* SrPt2As2 in P4/nmm: DFT (r2SCAN) calculated band gap with SOC 0.00 eV [experiment: band gap = 0 eV (CaBe2Ge2 type, a metal, no gap)]
* Ag2SbBS4 in Pmn21: DFT (r2SCAN) (remark: signs depend on the cell's orientation) piezoelectric coefficient e15 1.00 C/m², piezoelectric coefficient e24 -0.23 C/m², piezoelectric coefficient e31 0.13 C/m², piezoelectric coefficient e32 -0.14 C/m², piezoelectric coefficient e33 0.30 C/m²
* Tl2CaO4 in Cmcm: DFT (r2SCAN) calculated bandgap energy 0.37 eV
* ScAu2In in Fm-3m: DFT (r2SCAN) critical temperature Tc (Coulomb pseudopotential μ* = 0.10) 2.0 K, critical temperature Tc (Coulomb pseudopotential μ* = 0.16) 0.99 K